Simulation summary

GaAs (F-43m), ordered alloy with Al on 1 of 4 Ga sites, neutral Ga3AlAs4 cell of symmetry P-43m, in shear on (111) along [11-2], other stresses relaxed by PBEsol → true shear stress at a shear strain of 1.4% 0.48 GPa, true shear stress at a shear strain of 3.5% 1.15 GPa, true shear stress at a shear strain of 7% 2.14 GPa, true shear stress at a shear strain of 10.5% 2.98 GPa, true shear stress at a shear strain of 14% 3.67 GPa, true shear stress at a shear strain of 17.5% 4.23 GPa
aluminum nitride (P63mc, no. 186), ordered alloy formed by replacing 1 out of every 6 Al atoms with B, B4 parent lattice, cell formula Al5BN6, cell symmetry P31m, total charge 0, shear plane (10-10), shear direction [-12-10], all other stresses zero by RPBE → true shear stress at a shear strain of 21% 18.9 GPa